First-principles data

Within r2SCAN meta-GGA, AlCSnY2 in P4/mmm is found to have a mean Y Bader volume of 15.8 Å3, a mean Al Bader volume of 12.4 Å3, a mean Sn Bader volume of 37.1 Å3 and a mean C Bader volume of 20.5 Å3.
Within r2SCAN + spin-orbit coupling, CdClO4Re in C2/m is found to have a valence-band spin splitting Δv of 0.00 meV, a spin-splitting parameter α of the valence band of 0.00 eV Å, a spin splitting of the conduction band of 0.00 meV and a k-linear conduction-band spin-splitting coefficient of 0.00 eV Å.
TlSnF7 in P21/c was studied in r2SCAN meta-GGA, where its C44 equals 50.0 GPa, its C55 equals 43.5 GPa, its C66 equals 35.3 GPa, its C15 equals 10.9 GPa, its C25 equals -19.1 GPa and its C35 equals -6.2 GPa.
HfNiP in P-6m2 was studied in r2SCAN meta-GGA, where its electric field gradient (EFG) Vzz at hafnium nuclei equals 2.27 ×10²¹ V/m², its ηQ(Hf) equals 0.00, its absolute value of the nuclear quadrupole coupling constant of hafnium equals 185 MHz, its frequency of the uppermost Hf NQR line equals 39.6 MHz, its electric field gradient (EFG) Vzz at nickel nuclei equals -0.96 ×10²¹ V/m² and its ηQ(Ni) equals 0.00.
Within r2SCAN+U, Cu3MnV4O14 in P1 is found to have a mean Cu Bader volume of 10.9 Å3, a mean Mn Bader volume of 11.1 Å3, a mean V Bader volume of 7.5 Å3 and a mean O Bader volume of 15.9 Å3.
LiAg2PuO4 in P2/m was studied in r2SCAN+U, where its net magnetization equals 0.00 μB/atom.
AlMn5Pt6 in Cmmm was studied in r2SCAN meta-GGA, where its unsigned on-site spin magnetic moment (Mn, w/ SOC) equals 4.03 μB.
Within r2SCAN+rVV10, LaSb2Sc in R-3m is found to have a volume-normalized absorption cross section of a small nanosphere in water (400–700 nm) of 12 μm²/μm³ and a volume-normalized absorption cross section of a small nanosphere in water (700–1350 nm) of 4.8 μm²/μm³.